DFT results

According to the RPA on formation and cohesion (on r²SCAN's orbitals), hexagonal scandium monosulfide (ScS) in P6_3/mmc has a RPA-calculated E_form of -1.99 eV atom⁻¹ and a cohesive energy E_coh from ACFDT-RPA of 5.32 eV atom⁻¹. As measured, ScS (NaCl type, Fm-3m) has a formation enthalpy of -413 kJ/mol (298 K).